Calculated properties

Calculations on the gas-phase dissociative electron attachment e⁻ + SiMe(NC4H8) → Si(NC4H8) + CH3⁻ (ligand: pyrrolidino) with PBE0-D3(BJ)//ωB97X-D3(BJ) (remark: not checked against measurements) yield a thermochemical threshold energy at 0 K of 3.07 eV. Calculations on the reaction Hf(NEtMe)4 → HfC12H32N4(H)* (in which the surface's O-H bond parts, with what it took from the surface in brackets; Hf(NEtMe)4 = tetrakis(ethylmethylamido)hafnium) at a full inhibitor layer of acetic acid (bound by AcOH + OH* → C2H3O2* + H2O; 6.7 per nm²), less one molecule per cell, on a-HfO$_2$ with a surface OH coverage of 6.7 per nm² (1.19 nm² supercell) with r2SCAN+rVV10 (remark: one patch of a glass that a learned potential made) yield a Bader charge of the reacting O atom at the transition state of -1.31 e, a Bader charge of the reacting H atom at the transition state of 0.58 e, a Bader charge of the reacting Hf atom at the transition state of 2.50 e and a Bader charge of the reacting N atom at the transition state of -1.18 e. Calculations on PtO(acac)* → Pt(acac)* + O* on the Pt(111) surface (acac: acetylacetonate) with optB88-vdW//rev-vdW-DF2 (remark: this method puts whole depositions too far uphill) yield a reaction energy (each species adsorbed separately) of -0.06 eV. With r2SCAN ΔSCF, we obtain for an In atom (with a share of the trapped electrons; neighbours O at 2.18, 2.22, 2.28 and 2.28 Å; nearest metal Zn at 2.94 Å; 2.71 Å from the defect) at interstitial H (charge -1; as a hydroxyl; nearest metals Zn at 2.4 Å, Zn at 2.4 Å, Zn at 2.6 Å, Zn at 2.7 Å and In at 2.7 Å) in amorphous In-Ga-Zn-O (In:Ga:Zn = 1:3:6) (remark: not checked against measurements; a learned potential made the glass; it may ionize in a larger cell; metals trap two of the electrons, and in HSE06 such forms are almost never as stable as charge +1; without the cell's charged background, about 0.2 eV higher per unit of positive charge) a core-level In 3d binding-energy shift (relative to its element's mean in the defect-free film) of -0.74 eV. Calculations on the reaction Al* + CH3COOH(g) → Al(CH3COO)* + H* (on O) at a top Al atom (originally bonded to 3 O) on clean α-Al$_2$O$_3$(0001) surface (1.37 nm² surface cell) with HSE06-D3(BJ)//r2SCAN+rVV10 (remark: not checked against measurements) yield a reaction energy of the ligand's uptake of -2.42 eV. Calculations on CH$_3$C(O)NCH* → CH$_3$C(O)NC* + H* on Rh(111) with r2SCAN+rVV10//rev-vdW-DF2 (remark: the same calculation in rev-vdW-DF2 missed its lab check; the saddle has no imaginary mode on a rigid slab; the slab's lower magnetic state isn't used) yield an activation barrier from the adsorbed reactant of 0.50 eV. With transition-state theory on RPBE//r2SCAN+rVV10, we obtain for the reaction GeCl4(g) → GeCl3* + Cl* (dissociative adsorption) at two top atoms that surface each other across a trough (bare Si and bare Si) on otherwise H-terminated Si(110) (1.25 nm² surface cell) (remark: r2SCAN+rVV10 missed its lab check on barriers) a log10 of the rate of crossing the barrier in s⁻¹ (from the gas at 1 Torr, per free site, 400 °C) of -0.2, a log10 of the rate of crossing the barrier in s⁻¹ (from the gas at 1 Torr, per free site, 600 °C) of 0.4, a log10 of the rate of crossing the barrier in s⁻¹ (from the gas at 1 Torr, per free site, 800 °C) of 0.9 and a log10 of the rate of crossing the barrier in s⁻¹ (from the gas at 1 Torr, per free site, 1000 °C) of 1.2. With r2SCAN+rVV10, we obtain for columnar-ordered Mg-substituted wurtzite ZnO (Mg on 25% of cation sites, filled columns parallel to the c axis) (σ = 0, Zn$_{36}$Mg$_{12}$O$_{48}$ supercell) (remark: not checked against measurements) an electromechanical coupling kt² of 11.2 %. With LAK on r2SCAN geometries, we obtain for an O atom (bonded to 2 In, 1 Ga and 1 Zn; 3.04 Å from the defect) at interstitial H (charge +1; as a hydroxyl; nearest metals Zn at 2.2 Å, In at 2.5 Å, In at 2.6 Å, In at 2.7 Å and In at 2.9 Å) in amorphous In-Ga-Zn-O (In:Ga:Zn = 10:1:1) (remark: such values missed their lab check; a learned potential made the glass) a quadrupole coupling C_Q of ¹⁷O of -2.34 MHz. Calculations on the gas-phase reaction SiPhCl3 → SiCl3 + Ph with a collision-limit estimate on ωB97M-V//PBE0-D3(BJ) (remark: not checked against measurements) yield a log10 of an upper bound on the high-pressure rate constant in s⁻¹ (200 °C) of -28.7, a log10 of an upper bound on the high-pressure rate constant in s⁻¹ (300 °C) of -20.3 and a log10 of an upper bound on the high-pressure rate constant in s⁻¹ (400 °C) of -14.4. With DFT-PBEsol, we obtain for the band of the Si-N stretch of NH2 bonded to Si (mixed with the motion of the slab's own bonds; 2 modes per cell) at the reacting site before the step N-H* + SiMe2(NMe2)2 → N-SiMe2(NMe2)* + HNMe2 on NH$_2$/NH-terminated β-Si$_3$N$_4$(0001) (6.0 NH$_2$ nm⁻², 6.0 NH nm⁻²) (cell area 1.5 nm²) (remark: not checked against measurements) an infrared intensity (per cell, field normal to the surface) of 21 km/mol. Calculations on a Si dangling bond (backed by two Ge and one O) near the interface of HfO2/SiO2 on Si0.75Ge0.25(001) strained to Si (0.4 Å into the Si0.75Ge0.25 from interface 4, the lower (001) face of Si0.75Ge0.25 against SiO2, total charge 0, reaction: Si• + H2 → Si-H + H) with LC-ωPBE + transition-state theory with a kT/h prefactor (remark: one path at one site in one model; the released atom ends up bonded, not free; the same calculation in HSE06 missed its lab check) yield a log10 of the zero-point-corrected forward rate per second (at 125 °C) of 2.6 and a log10 of the zero-point-corrected forward rate per second (at 400 °C) of 7.0. Calculations on a free-standing 0.57 nm diameter [100] nanowire of WSi2 in I4/mmm (6 atoms per repeat, as W2Si4) with RPBE on rescaled r2SCAN geometries (remark: not checked against measurements; partly reconstructed from the ideal cut) yield an excess energy over the bulk crystal (0 K) of 1.355 eV/atom and an excess energy per nominal surface area (0 K) of 2.24 J/m². Calculations on the Ir/TaN/Ir via interface, fcc Ir(111) on both sides, with 3 atomic planes of Ta-terminated rock-salt TaN(111) (bottom-to-top order, 4:3:4 commensurate interface supercell (surface cells per layer), max. strain 0.7%, layer-to-layer twist of close-packed rows 30°, then 30°, top and bottom electrodes aligned) with LAK + Landauer transport (remark: the same calculation in r2SCAN missed its lab check on sharp joins of pure metals; an idealized interface) yield a specific resistance of 0.950 fΩ m², a mean electron reflection probability of 63.8 % and a Landauer conductance per area of 0.6710 ×10¹⁵ S/m². Calculations on the reaction Ru(EtCp)* + H2 → RuH(EtCp)* + H* (with that H on an atom that held the fragment) on amorphous TiO$_2$ at a coverage of 4.1 OH/nm² after conversion of one O-H* site to O-Ru(EtCp)* by Ru(EtCp)₂ with release of EtCpH (1.46 nm² supercell) with r2SCAN+rVV10 (remark: one patch of a glass that a learned potential made) yield a length of the new H-O bond in the product of 0.96 Å and a length of the new Ru-H bond in the product of 1.66 Å. Calculations on interstitial O in a stack with an a-SiO$_2$ dielectric and Pt(111) top and bottom electrodes (depth in electrode 3.9 Å (from interface 1), sheet density 9.9×10¹³ cm⁻²) with LAK (remark: one site in one model; includes a wider rearrangement of the stack; run without spin; not checked against measurements) yield a formation energy at the electrode's Fermi level (against O2 molecules) of 0.54 eV. With DD-RSH-CAM, we obtain for Sn on C's site in 4H-SiC in P63mc (on the 2b site with 4 Si neighbours at a mean 1.88 Å) (remark: a charge may not be stable) a highest stable charge of 3 e. With RPBE//rev-vdW-DF2, we obtain for the reaction BI3* → BI2* + I* on Cu(111) (remark: not checked against measurements) a reaction energy (each species adsorbed separately) of -0.55 eV. With rev-vdW-DF2, we obtain for the reaction IrCl3* + Si* → IrCl2* + SiCl* on Si-terminated IrSi(011) (axes b < a < c) (remark: this method missed its lab check; a bond is so stretched that an adsorbate may be little more than its pieces; the surface itself rearranges; a lower path, on which other bonds change too, may exist; the path may not begin at the reactant's pose) an activation barrier from the separately adsorbed reactants of 0.33 eV. With B2GP-PLYP-D3(BJ)//ωB97X-D3(BJ), we obtain for GeCl(OH)$_2$⁻ formation by electron attachment to gas-phase GeCl$_2$(OH)$_2$ with loss of a neutral chlorine atom (remark: not checked against measurements) a thermochemical threshold energy at 0 K of 0.92 eV. With LAK on r2SCAN geometries, we obtain for an O atom (bonded to 1 In and 3 Zn; 2.98 Å from the defect) at an O vacancy holding one H (charge -1; as H on metal; the missing O was bonded to 1 In and 2 Zn; nearest metals Zn at 1.9 Å, Zn at 1.9 Å, In at 2.5 Å, Zn at 3.0 Å and Ga at 3.1 Å) in amorphous In-Ga-Zn-O (In:Ga:Zn = 1:1:4) (remark: such values missed their lab check; a learned potential made the glass; metals trap two of the electrons, and in HSE06 such forms are almost never as stable as charge +1; includes a lasting rearrangement of the glass) a quadrupole coupling C_Q of ¹⁷O of 3.57 MHz. Calculations on wurtzite GaN with Gd on 8.33% of the cation sites ((0001) film at +1% biaxial strain, one quasi-random Ga44Gd4N48 cell, uniform polarization reversal through the layered hexagonal structure) with DFT-PBEsol (remark: the same calculation in r2SCAN+rVV10 missed its lab check; real films switch at far lower fields) yield an intrinsic coercive field from the path's steepest slope (forward) of 36.3 MV/cm and an intrinsic coercive field from the path's steepest slope (backward) of 36.3 MV/cm. Calculations on an N dangling bond (backed by three Ga) near the interface of Si3N4 on the polar faces of GaN (0.8 Å into the GaN from interface 2, the N face, (000-1), of GaN against Si3N4, total charge 0, reaction: N-H + H′2 → N-H′ + HH′) with hybrid DFT (HSE06) (remark: one path at one site in one model; more than one step, with one saddle converged; not checked against measurements) yield an energy of the transition state relative to the neutral passivated site alone and H2 in the gas of 2.12 eV. Calculations on the B$_{C}$–B$_{C}$ pair in cubic diamond (C) (defect charge of 0) with DFT (r2SCAN) (remark: such values missed their lab check) yield an initial-state C 1s binding-energy shift from the perfect crystal (mean over 6 atoms 2.0 Å from the defect's centre) of -0.89 eV, an initial-state C 1s binding-energy shift from the perfect crystal (mean over 2 atoms 2.7 Å from the defect's centre) of -0.16 eV and an initial-state C 1s binding-energy shift from the perfect crystal (mean over 6 atoms 3.2 Å from the defect's centre) of 0.22 eV. Calculations on one Ar atom in a-SiCN:H (21 at.% H, Si$_{46}$N$_{32}$C$_{26}$H$_{28}$) (deepest energy well in a single cell, centered 2.54 Å from the closest atom of the undisturbed matrix, with a closest contact of 2.57 Å between Ar and H) with r2SCAN+rVV10 (remark: not checked against measurements; the glass is a bond-switching model) yield a solution energy (from the free gas, negative if bound) of -0.30 eV and a zero-point correction to the solution energy of 0.01 eV. With r2SCAN+rVV10, we obtain for a free-standing (111) film of 3 cation layers cut from monoclinic (P21/c) Hf0.5Zr0.5O2 (Hf and Zr in alternate planes, bare) (remark: not checked against measurements) an effective coordination number in cation layer 1 (counted from the surface, mean of both faces) of 5.5 and an effective coordination number in cation layer 2 (counted from the surface, mean of both faces) of 6.7. Calculations on the reaction SiCl2SiCl3* → SiCl3* + SiCl2* on Si-terminated hexagonal MoSi2(10-11) with rev-vdW-DF2 (remark: not checked against measurements) yield a reaction energy (each species adsorbed separately) of -0.75 eV. Calculations on an O atom (of a hydroxyl; neighbours In at 2.22 Å (which has 6 O), In at 2.28 Å (5 O), In at 2.30 Å (5 O); H at 1.007 Å; 1.01 Å from the defect) at interstitial H (charge +1; as a hydroxyl; nearest metals In at 2.7 Å, Ga at 2.7 Å, In at 2.7 Å, In at 2.8 Å and In at 2.9 Å) in amorphous In-Ga-Zn-O (In:Ga:Zn = 4:1:1) (convolved with a 1 eV broadening function, energies calibrated on the observed peak of ZnO) with LAK with a full core hole on r2SCAN geometries (remark: not checked against measurements; a learned potential made the glass) yield a peak cross-section of the O K-edge absorption (1st of 2 peaks) of 0.90 Mb and a peak cross-section of the O K-edge absorption (2nd of 2 peaks) of 1.12 Mb. With ωB97M-V//ωB97X-D3(BJ), we obtain for the gas-phase dissociative electron attachment e⁻ + ZnEt(OH) → Zn(OH) + C2H5⁻ (remark: not checked against measurements) a thermochemical threshold energy at 0 K of 3.23 eV. Calculations on the aqueous conversion of [Ce(HO2)2(H2O)5]⁺ (distorted tricapped trigonal prismatic, doublet, ligand bound by 2 O and 2 OH, protonated at coordinated O ×2) to [Ce(HO2)2(H2O)4]⁺ (square antiprismatic, doublet, ligand bound by 2 O and 2 OH, protonated at coordinated O ×2) (balanced by liquid water; ligand, in any protonation state: peroxide) with ωB97M-V/SMD//B3LYP-D4 with no outer waters (remark: not checked against measurements) yield a standard Gibbs energy change at 25 °C of -7.8 kJ/mol. Calculations on gaseous Zn(CH2Ph)Cl (name: (benzyl)chlorozinc) with ωB97X-D3(BJ) yield a Zn-C distance (center to ligand) of 1.943 Å, a Zn-Cl distance of 2.105 Å and a C-Zn-Cl angle of 179 degrees. With harmonic transition-state theory on optB88-vdW//rev-vdW-DF2, we obtain for the reaction Mo((CH3)3CN)* → Mo(CH3C(CH2)(CH3)N)* + H* on Mo/N-terminated β-Mo2N(001) (remark: the same calculation in rev-vdW-DF2 missed its lab check on barriers; the program warned about an electronic state) a log10 of the forward rate constant in s⁻¹ (200 °C) of 4.1, a log10 of the forward rate constant in s⁻¹ (300 °C) of 5.5 and a log10 of the forward rate constant in s⁻¹ (400 °C) of 6.5.